Computed values

We ran r2SCAN+D3(BJ) on an ultrathin sheet of Hf5S5Se3Te2 (space group Cm) (layer count 1) and found that its energy of formation is -1.5 eV per atom.
We ran HSE06 on O-site N in RaPdO2 (space group Cmcm) (1/16 substitution) and found that its lattice constant a is 5.995 Å, its lattice constant b is 9.353 Å, its lattice constant c is 5.346 Å, its mean distance from the doped site to its 2 nearest neighbours is 1.940 Å and its change in volume per atom is 0.296 %.
When H substituting for O (next to 1 In and 2 Ta) in wolframite InTaO4 (space group P2/c) (3.12% H) is calculated with DD-RSH-CAM, the computed widest gap near the Fermi level is 4.733 eV, the computed gap between filled and empty levels is 1.541 eV, the net spin moment of the cell is 1 μB and the largest spin moment on one atom is 0.147 μB.
When the (110) surface plane of Sr2MgZn (space group P4/mmm) (13.7 Å slab) is calculated with PBEsol, the surface energy is 0.6 J/m².